DFT results

4H-SiC [P63mc], P on Si's site, 4H polytype, charge +1, on the Si site with 4 C at 1.88 to 1.89 Å by DFT-r2SCAN (remark: such values missed their lab check) -> initial-state chemical shift of the C 1s binding energy with respect to the defect-free host, averaged over 4 atoms located 1.8 Å from the center of the defect 1.21 eV